DFT results

Crystal & Space group & System & Theory & Remark & Result \\
\hline
Ni3Si (nickel silicide) & Pm-3m & vacancy-assisted tin migration, starting from an Sn_Ni–V_Ni pair, whose minimum-energy arrangement puts Sn on the Si sublattice & optB86b-vdW on r2SCAN geometries & not checked against measurements; the host rearranges differently round the pair and the lone vacancy & binding energy of the solute–vacancy pair (positive values mean binding) 0.63 eV \\
trigonal YOF & - & Ag_Y & DD-RSH-CAM & - & 0–0 transition energy for electron capture starting from charge state -1 5.00 eV; Franck–Condon shift for electron capture at charge -1 1.43 eV; average phonon energy for electron capture in charge state -1 58 meV; lower bound to the Huang-Rhys S factor for electron capture at a centre in charge state -1 24.5; classical activation energy for non-radiative electron capture by a centre of charge -1 2.24 eV; luminescence band maximum for radiative capture of an electron by the defect with charge -1 3.57 eV \\
dissociation of adsorbed N2 into 2 adsorbed N atoms on Rh(100) & - & - & RPBE//rev-vdW-DF2 & - & forward activation barrier from the adsorbed reactant 1.32 eV; E_a,app (from the gas-phase reactant) 1.41 eV \\
zinc-blende GaAs & F-43m & Mg on Ga's site next to S on As's site, charge 0, atom: Mg with 1 S at 2.49 Å and 3 As at 2.55 Å, part of the defect & r2SCAN ΔSCF & such values missed their lab check, which had only other elements; one k-point can split like atoms by about 0.3 eV; the frozen core may make Mg's shifts 10 to 20% too large & Mg 2p BE shift referenced to the magnesium-on-gallium defect with charge -1 0.79 eV; initial-state Mg 2p binding-energy shift with respect to the Mg_Ga defect with charge -1 0.69 eV; final-state contribution to the Mg 2p core-level shift relative to Mg on the Ga site in charge state -1 0.10 eV \\
initially bare Pd(111), after adsorbing 3.8 Br per nm² & - & removal of one surface atom as PdBr2(g), 0.79 nm² cell & RPBE//r2SCAN+rVV10 & not checked against measurements; an upper bound; its electronic state is in doubt; r2SCAN+rVV10's magnetism here may be an artefact & ΔE_rem (minimum over sites found, any ligands supplied by the surface) 3.69 eV \\
the reactant complex of the gas-phase insertion SiH2I2 + GeH2 → GeH3SiHI2 & - & singlet & ωB97X-D3(BJ) & - & r_Si–H (bond cleaved in the reaction) 1.47 angstrom; MBO of the Si–H bond that breaks in the reaction 0.94; Si–Ge distance (bond formed in the reaction) 3.57 angstrom; Mayer bond index of the Si-Ge bond that the reaction creates 0.08; Ge–H distance (bond formed in the reaction) 3.49 angstrom; Mayer bond index of the Ge-H bond that the reaction creates 0.00 \\
aqueous Al-As scission with H3PO4 as the etching species (Al(OH)2(H2O)-AsH2 cluster for AlAs) & - & 3 additional explicit waters, etchant concentration 1 mol/L, via initial coordination of the entering group to the metal & ωB97M-V/SMD//B3LYP-D4 & this method missed its lab check; includes the metal's uptake of water; the metal may hold too few waters & Gibbs free energy of the reactant complex relative to the separated reactants at 25 °C -18.3 kJ/mol; activation free energy from the separated reactants to the first transition state (Al–O bond formation) at 25 °C 10.5 kJ/mol; ΔG for forming the first intermediate, with the bond unbroken and a new non-water ligand on the metal, from the separate reactants at 25 °C 4.7 kJ/mol; relative Gibbs energy of TS2 (2 H transfers, 25 °C, separated reactants = 0) 9.5 kJ/mol; Gibbs free energy of the second intermediate (bond intact, new non-water ligand on the metal) relative to the separated reactants at 25 °C -50.8 kJ/mol; Gibbs free energy of TS3 (H transfer) relative to the separated reactants at 25 °C 5.3 kJ/mol \\
gas-phase e⁻ + ScCl3(tetrahydrofuran) → ScCl2(tetrahydrofuran)⁺ + Cl + 2 e⁻ & - & thf: tetrahydrofuran & ωB97M-V//ωB97X-D3(BJ) & not checked against measurements & thermochemical threshold E_th(0 K) 11.08 eV \\
aqueous conversion of [Ce(CH4N2O)(H2O)7]³⁺ (dodecahedral, doublet, ligand bound by 1 carbonyl O) to [Ce(CH4N2O)(H2O)8]³⁺ (capped square antiprismatic, doublet, ligand bound by 1 carbonyl O) & - & balanced by liquid water; ligand, in any protonation state: urea & ωB97M-V/SMD//B3LYP-D4 with no outer waters & not checked against measurements & ΔG⦵ at 25 °C -1.8 kJ/mol \\
Sb-doped (10-11)[1-210] symmetric tilt GB in hcp Ru & - & solute at the most compressed Ru site of the GB, 1 atom per 0.66 nm² & r2SCAN meta-GGA & this method missed its lab check & segregation energy relative to a substitutional site in bulk Ru (negative = favorable segregation) -0.31 eV \\
GeSe (amorphous) & - & one H2 molecule, at one cell's bottleneck, in a ring of 11 Ge and 5 Se atoms, centred 2.08 Å from the nearest atom of the undisturbed glass, closest contact H to Se 2.41 Å & r2SCAN+rVV10 & a learned potential made the glass & jump length across the barrier 4.6 angstrom; largest shift in position of a glass atom from before to after the hop 0.5 angstrom; single-hop migration barrier from the shallower site (coarser settings) 0.44 eV; saddle-point energy of that single hop relative to its lower-energy endpoint (lower-precision settings) 0.75 eV \\
HfO2-on-SiO2 dielectric stack on the (110) surface of silicon & - & Si atom (bonded to 3 O at 1.63 to 1.71 Å; 1.5 Å from the defect's centre; 1.1 Å into the amorphous SiO2 from the SiO2/HfO2 interface nearest the channel's upper face) at an O vacancy (charge 0; 0.6 Å into the amorphous SiO2 from the SiO2/HfO2 interface nearest the channel's upper face) in a stack & HSE06 ΔSCF & atoms' shifts narrowly missed their lab check; one small model of the interface; the frozen core made Si's shifts 12% too large in test molecules & Si 2p binding energy shift with respect to the same atom without the defect -1.51 eV \\
α-AlF3(01-12) at its fivefold site & - & reaction Al(dmae)2* + F* + Hdmae(g) → Al(dmae)3* + HF(g) (dmae = 2-dimethylaminoethoxide) at a top Al atom (originally bonded to 5 F), 1.92 nm² cell & HSE06-D3(BJ)//r2SCAN+rVV10 & not checked against measurements; a state may be metastable; crowded by its periodic images & reaction energy ΔE for taking up the ligand 0.27 eV \\
reconstructed clean m-HfO2(001) surface, subsequently with O exchanged for 2 Br (2.8 per nm²) & - & recoil ejection of Br from the surface, Br recoil perpendicular to and away from the surface, outermost site, 1 Br–Hf surface bond, cell area 1.06 nm², 0 K & r2SCAN+rVV10 on r2SCAN geometries & not checked against measurements & unrelaxed binding energy of Br (cost of removal as a neutral atom, all atoms fixed) 5.13 eV \\
amorphous InGaZnO_x (In/Ga/Zn molar ratio 5/1/6) & - & In atom (bonded to 5 O; to 4 O without the defect; 2.59 Å from the defect) at interstitial H (charge +1; as a hydroxyl; nearest metals Zn at 2.4 Å, Zn at 2.4 Å, In at 2.6 Å, Ga at 2.7 Å and In at 2.9 Å) & r2SCAN meta-GGA & not checked against measurements; a learned potential made the glass; without the cell's charged background, about 0.2 eV higher per unit of positive charge; with the core hole its sign may differ & initial-state In 1s binding energy relative to the average for indium in the defect-free film 0.20 eV; initial-state chemical shift of the In 1s XPS binding energy from the same atom's defect-free value 0.28 eV \\
wurtzite AlN & P63mc & Be on Al's site next to a vacancy of Al, in its lowest form at each charge & r2SCAN meta-GGA & the spin is unsure; not checked against measurements & Ω_rel at q = 0 1.5 Å^3; slope of the defect formation energy versus biaxial strain in the (001) plane (tensile positive) for charge state 0 1 meV/%; strain sensitivity of the defect formation energy under [100] uniaxial tensile stress, signed minimum over orientations (q = 0) 0 meV/%; dE_f/dε for uniaxial stress ∥ [100] (ε > 0 in tension, q = 0, max. over orientations) 2 meV/% \\